Calculated properties

α-cristobalite SiO2(101) surface with 4.9 single silanol groups per nm², band of the bend of CH bonded to two C and Hf (mixed with the C-C stretch of CH bonded to two C and Hf; the 2nd highest in wavenumber of 7 such; 2 modes per cell) at the reacting site after the step O-H* + Hf(MeCp)2Me(OMe) → O-Hf(MeCp)Me(OMe)* + MeCpH, simulation cell of 1.6 nm²
functional: r2SCAN+rVV10
remark: not checked against measurements; the product may have lower forms
infrared intensity (per cell, field normal to the surface): 0.1 km/mol